Computed values

Within SCAN, MgO₂S₄V₂ in Cm (remark: doubtful: it includes the strain energy of another functional's geometry) is found to have a mixing enthalpy with respect to C2/m MgV₂O₆ and C2/m MgV₂S₆ of 54.31 meV atom⁻¹.